First-principles data

Ga₂Al₃ (R3̄m), Sn on the Al site (next to 6 Al and 6 Ga), sublattice concentration 1/21 by PET-OMat-S (machine-learned potential) => ΔE_sub 0.34 eV
YCuAs₂ (I4/mmm) by DFT-PBEsol => compression modulus 100 GPa
ZnBi2O6 (P-31m), (11-20) surface, 10.9 Å film by DFT-HSE06 => theoretical band gap 1.99 eV [expt.: ZnBi2O6 (P42/mnm): band gap 1.8 eV (approximate, n-type conducting)]
LiSr₃IrO₆ (R3̄c), Ba on the Sr site, sublattice concentration 1/12 by DFT-PBEsol => ΔE_sub 0.43 eV
Hf2Mn3Ga (R-3m), neutral Mn-on-Ga antisite, 24-atom cell by DFT-HSE06 => DOS within ~0.4 eV of E_F 0.534 states/eV per atom, spin polarisation near the Fermi level -23.40 %, maximum atom-resolved spin moment 3.394 Bohr magnetons
Mg₂IrAl₃ (R3̄m), neutral H interstitial, 24-atom simulation cell by DFT-r2SCAN => displacement d_max of the most displaced host atom 0.090 Å
LiCNS (Pnma), (010) surface, 3.6 Å film by PBEsol+D3(BJ) => theoretical lowest direct bandgap 4.903 eV
CaPtSn (P31m) by MS-PBEl => DOS within ~0.4 eV of E_F 0.459 states/eV per atom
Ta₂PdSe₆ (C2/m), P on the Se site (site 2 of 3), sublattice concentration 1/18 by r2SCAN+rVV10 (remark: doubtful: it includes the strain energy of another functional's geometry) => ΔE_sub 1.39 eV
Si2GeN4 (P21/m), (010) surface, 4.4 Å film by DFT-r2SCAN => E_vac − E_VBM 6.08 eV
SrLa₅Au₆ (C2/m), Pt on the Au site (next to 6 Au, 6 La and 2 Sr), sublattice concentration 1/18 by DFT-HSE06 => DOS within ~0.4 eV of E_F 0.634 states/eV per atom
Cd₄Hg₃Te₇ (Cm), Cl on the Te site (site 1 of 7), sublattice concentration 1/21 by DFT-r2SCAN (remark: doubtful: a label or description may not fit the structure that was computed) => average distance from the impurity site to the 4 nearest atoms 3.023 Å